Computed values

We ran DFT (r2SCAN) on AuO2Pb (space group P-1) and found that its magnetic moment per atom is 0.00 μB/atom. When Cl4Re (space group C2) is calculated with r2SCAN+rVV10, the theoretical bandgap is 1.31 eV. We ran DFT (r2SCAN) on CsCl-type BeCo and found that its largest local moment is 0.51 μB and its magnitude of the spin polarization at the Fermi level is 64 %. We ran DFT (PBE) on PtSiTa (space group P4/nmm) and found that its density ρ is 14.28 g/cc, its energy relative to competing phases is 172 meV atom⁻¹, its cohesive energy is 6.61 eV per atom and its DOS(E_F) is 0.47 per eV per atom. When Cr3P (space group Pm-3n) is calculated with DFT (PBE), the volume per atom is 11.1 Å³/atom. When LiUOsO6 (space group R3) is calculated with DFT (r2SCAN), the magnetic moment per atom is 0.00 μB/atom. We ran DFT (r2SCAN) on CdCr4Se8Zn (space group F-43m) and found that its volume per atom is 21.7 Å³/atom. We ran DFT (r2SCAN) on AuF6Li2 (space group C2/m) and found that its enthalpy of formation is -2.02 eV per atom.